Calculated properties

| compound | case | method | remark | result |
|---|---|---|---|---|
| transition state of the gas-phase oxidative addition RhCp + CH3OH → RhH(CH3O)Cp | triplet path | ωB97X-D3(BJ) | - | O-H distance (breaking bond) 1.46 Å; O-H Mayer bond order (breaking bond) 0.33; Rh-O distance (forming bond) 2.02 Å; Rh-O Mayer bond order (forming bond) 0.53; Rh-H distance (forming bond) 1.58 Å; Rh-H Mayer bond order (forming bond) 0.63 |
| reaction Ru(dmpd)2* → Ru(CH3C(CH)CHC(CH2)CH3)(dmpd)* + H* on Ru(0001) precovered with 5.0 H per nm² | 1.59 nm² cell, dmpd: 2,4-dimethylpentadienyl | RPBE//rev-vdW-DF2 | the search may have missed a lower arrangement of the layer; the barrier may be too low, as DFT didn't follow the whole path; any barrier to entering the layer is left out; no saddle, as the path falls straight to the products | energy of the proposed path's top relative to the gas-phase reactant 1.79 eV |
| SiCl3CH2CHCH2 adsorbed on Co/Si-terminated CoSi(100) | - | detailed balance with unit sticking on r2SCAN+rVV10//rev-vdW-DF2 | the same calculation in rev-vdW-DF2 missed its lab check on binding energies; an adsorbed state has a lower form, perhaps behind a barrier; the slab's lower magnetic state isn't used | log10 of the desorption rate constant in s⁻¹ (200 °C) 0.2; log10 of the desorption rate constant in s⁻¹ (300 °C) 3.4; log10 of the desorption rate constant in s⁻¹ (400 °C) 5.7 |
| amorphous SiO2 with 4.1×10¹⁴ OH/cm² | reaction O-[C4H12NSi]* + Hf(OiPr)4 → O-Hf(OiPr)3* + [C4H12NSi]OiPr (Hf(OiPr)4 = tetraisopropoxohafnium) at a full inhibitor layer of bis(dimethylamino)dimethylsilane (bound by SiMe2(NMe2)2 + H* → SiC4H12N* + C2H7N; 2.1 per nm²), less one molecule per cell,, 1.45 nm² cell | rev-vdW-DF2//r2SCAN+rVV10 | not checked against measurements; one patch of a glass that a learned potential made; the reference layer relaxed to a lower form; the slab has a lower form | reaction energy (from the separated reactants to the adsorbed products) -0.78 eV; reaction energy (from the separated reactants to the separated products) 0.07 eV |
| the gas-phase reaction AlMe2(iBu) → AlMe2 + iBu | - | a collision-limit estimate on r2SCAN-D4//PBE0-D3(BJ) | not checked against measurements | log10 of an upper bound on the high-pressure rate constant in s⁻¹ (200 °C) -13.8; log10 of an upper bound on the high-pressure rate constant in s⁻¹ (300 °C) -7.9; log10 of an upper bound on the high-pressure rate constant in s⁻¹ (400 °C) -3.9 |
| amorphous In-Ga-Zn oxide (In:Ga:Zn = 10:1:1) | In atom (bonded to 5 O; 3.06 Å from the defect) at interstitial H (charge +1; as a hydroxyl; nearest metals Ga at 2.4 Å, In at 2.6 Å, In at 2.9 Å, In at 3.1 Å and In at 3.3 Å) | r²SCAN | such values missed their lab check, which had only other elements; a learned potential made the glass; includes a lasting rearrangement of the glass | quadrupole coupling C_Q of ¹¹⁵In -200 MHz; field-gradient asymmetry η 0.20 |
| bilayer-stepped 4H-SiC(000-1):H surface | reaction Cl(g) + H* → HCl(g) (abstraction by a radical) at a surface Si atom at a step's edge, 2.62 nm² cell | r2SCAN+rVV10 | this method missed its lab check on barriers; a barrierless path may exist; a carrier lies partly on the slab's underside; no saddle was found; the surface has already gained unpaired spins | activation barrier (from the adsorbed state) 0.53 eV |
| polar orthorhombic (Pca21) HfO2 with Sr on 3.12% of the cation sites and compensating vacancies on 1.56% of the O sites | (001) film at -1% biaxial strain, one quasi-random Hf31SrO63 cell | r2SCAN+rVV10 | - | mean Bader charge of Sr 1.59 e; mean Bader charge of Hf 2.72 e; mean Bader charge of O -1.37 e |